Computed values

compound & space group & method & mean distance from the Mn site to its 13 nearest neighbours [Å] \\
\hline
Mn$_2$SiGe & No. 4 & r2SCAN & 2.666 \\